First-principles data

Q: What does PBE0 give for Cu2InGaO4 (space group C2/m) (at 7.5 GPa)?
A: The calculated direct band gap is 3.139 eV.

Task: estimate the rSCAN result for simple cubic Ge (space group Pm-3m) (remark: doubtful: the k-mesh, or the interpolation on it, may be too coarse).
Answer: B_0 78 GPa
As measured, Ge (diamond structure, Fd-3m) has a bulk modulus of 77 GPa (single crystal).

Task: estimate the PET-MAD-S 1.6 (machine-learned potential) result for BaFe2S3 (space group Cmcm) (uniaxial [100] strain of +0.75%).
Answer: strain energy E_s 0.228 meV atom⁻¹ and uniaxial stress (+ tensile, − compressive) 0.492 GPa

Q: What does LDA give for chromium nitride (space group I4/mmm) (-3% isotropic strain within the (001) plane)?
A: The net spin moment is 0.00 μ_B/atom.

Task: estimate the PBEsol result for O6PbSnTi2 (space group P4/mmm).
Answer: frequency of the lowest Γ-point optical mode (negative values denote imaginary frequencies) -172.2 1/cm

Task: estimate the MACE-MPA-0 (machine-learned potential) result for O2PrSTi (space group P4/mmm) (remark: not the ground state).
Answer: formation energy per atom -2.55 eV/atom

Task: estimate the WC result for BaO6PbSn2 (space group P4/mmm) (remark: doubtful).
Answer: hole effective mass m_h* harmonically averaged over directions 1.545 mₑ

Task: estimate the LDA result for P3Sb (space group Pm).
Answer: formation energy per atom 0.11 eV/atom

Task: estimate the PBE result for rutile iron(II) fluoride (space group P42/mnm) (uniaxial [001] strain of -0.5%) (remark: doubtful).
Answer: frequency of the lowest Γ-point optical mode (negative values denote imaginary frequencies) 83.91 1/cm

Task: estimate the r²SCAN result for InAlPAs (space group P3m1).
Answer: calculated direct band gap 1.728 eV

Task: estimate the PET-MAD-S 1.6 (machine-learned potential) result for As3Ga4P (space group Amm2).
Answer: average volume per atom 22.2 A^3/atom

Q: What does PBEsol give for C4HfTa3 (space group Pm-3m) (+3% isotropic strain within the (111) plane)?
A: The DOS within ~0.2 eV of E_F is 0.297 states/eV per atom.

Task: estimate the r²SCAN result for an ultrathin sheet of Se3TeV2 (in-plane strain: -2.4%, biaxial).
Answer: maximum atom-resolved spin moment 1.155 μB

Q: What does WC give for CuO3Zn2 (space group C2)?
A: The net spin moment is 0.00 μ_B/atom.

Task: estimate the PBEsol result for Cd2SSe (space group P3m1) (-1.5% isotropic strain within the (0001) plane).
Answer: relative change in the (0001) interplanar spacing 1.376 %

Task: estimate the PBEsol result for C2GeSi3 (space group Imm2).
Answer: average volume per atom 13.0 A^3/atom

Task: estimate the PBEsol result for Co3F8Li4O (space group Cm) ((100) plane strained biaxially by +2%, remaining dimensions unchanged) (remark: doubtful: the gap is so narrow that the bands may be inverted).
Answer: hole effective mass m_h* harmonically averaged over directions 2.077 mₑ

Q: What does PBE give for scandium niobate (space group Cmmm) (+1.2% isotropic strain within the (010) plane)?
A: The electron effective mass m* is 0.87 mₑ.

Task: estimate the PBEsol result for AlFeO3 (space group R32) (under 4 GPa pressure).
Answer: lattice parameter a 4.857 Å, c-axis length 13.22 Å, density 4.826 g cm⁻³ and avg. NN distance r_NN 1.873 Å

Task: estimate the SevenNet-0 (machine-learned potential) result for Pb2SSe (space group R-3m).
Answer: G_VRH 20.81 GPa, Hill Young's modulus E_H 54.14 GPa, elastic modulus C11 72.29 GPa, elastic modulus C12 27.21 GPa, elastic modulus C13 37.09 GPa and elastic modulus C33 60.71 GPa

Q: What does MACE-MPA-0 (machine-learned potential) give for As2CaZr (space group R-3m)?
A: The average volume per atom is 23.3 A^3/atom.

Task: estimate the PBE result for BaFe2HfO6 (space group P4/mmm).
Answer: lattice parameter a 3.823 Å, c-axis length 7.604 Å, density 7.821 g cm⁻³ and avg. NN distance r_NN 2.041 Å

Q: What does rigid-ion Morse (force field) give for GeO4Ti (space group I41md)?
A: The average volume per atom is 9.9 A^3/atom.

Task: estimate the SevenNet-0 (machine-learned potential) result for FeLa2MoPb2 (space group P-4m2).
Answer: formation energy per atom -0.02 eV/atom

Q: What does PBEsol give for Sr3Sc3In2C2 (space group P-4m2)?
A: The formation energy per atom is -0.10 eV/atom.

Task: estimate the PET-OMAD-S (machine-learned potential) result for HfNb (space group R-3m).
Answer: average volume per atom 19.7 A^3/atom

Q: What does PBE give for F2NbSe (space group P4/mmm)?
A: The DOS within ~0.2 eV of E_F is 0.525 states/eV per atom, the average Fermi velocity is 4.670 10⁵ m/s, the G_VRH is 39.66 GPa, the Hill Young's modulus E_H is 103.9 GPa, the elastic modulus C11 is 218.9 GPa and the elastic modulus C12 is 15.85 GPa.

Q: What does GFN1-xTB (tight binding) give for ZB gallium arsenide (+2.4% isotropic strain within the (110) plane)?
A: The strain energy E_s is 9.311 meV atom⁻¹ and the average in-plane stress (tensile positive) is 2.528 GPa.

Task: estimate the PBE+D3(BJ) result for Nb3ReS4Se4 (space group P3m1) (under 4 GPa pressure).
Answer: DOS within ~0.4 eV of E_F 0.686 states/eV per atom

Q: What does LAK give for CoIrRuSi6 (space group Imm2) (remark: doubtful: it includes the strain energy of another functional's geometry)?
A: The formation energy per atom is -0.30 eV/atom.

Task: estimate the LDA result for CoMo2Pt (space group P3m1).
Answer: net spin moment 0.18 μ_B/atom

Q: What does AM05 give for NbO6Sr2Ti (space group P4/mmm) (+2.25% shear, axes [110] and [001])?
A: The DOS within ~0.2 eV of E_F is 0.207 states/eV per atom, the strain energy E_s is 1.785 meV atom⁻¹ and the tangential stress is 2.049 GPa.